Calculated properties

Within r2SCAN with a full core hole, an O atom (neighbours Ga at 1.79 Å (which has 4 O), Ga at 1.79 Å (4 O); 2.98 Å from the defect) at an O vacancy (charge +2; the missing O was bonded to 2 In and 2 Zn; nearest metals Zn at 2.3 Å, Zn at 3.1 Å, In at 3.1 Å and In at 3.2 Å) in low-density a-InGaZnO4 (ρ = 5.24 g/cm³) (1 eV broadening, energy scale calibrated to ZnO's measured peak) (remark: not checked against measurements; a learned potential made the glass) is found to have an O K-edge absorption intensity at the top of peak 1 of 4 (as a cross section) of 1.03 Mb, an O K-edge absorption cross section at the 2nd of 4 peaks of 0.83 Mb, a maximum cross-section of the 3rd of 4 peaks in the O K-edge absorption spectrum of 0.45 Mb and a cross section at the 4th of 4 maxima in the O K-edge XANES of 0.47 Mb.